Computed values

Calculations on an isolated neutral Ti–Te atom pair (lowest state identified, atoms colliding head-on, vs. initial relative kinetic energy) with scalar-relativistic CCSD(T) (remark: not checked against measurements; less sure, as one determinant describes the pair poorly) yield a distance of closest approach at 30 eV of 1.437 Å. Calculations on Ruddlesden-Popper-type Sr₂TiO₄ (I4/mmm, fully optimized at zero pressure, axes referred to the Ruddlesden-Popper aristotype, a ≤ b) with r2SCAN+rVV10 (remark: not checked against measurements; from finite fields, so perhaps 2-3% low) yield a high-frequency dielectric constant along a of 4.62, an electronic dielectric constant ε_∞ along b of 4.62 and an optical permittivity ε_∞ along c of 4.43.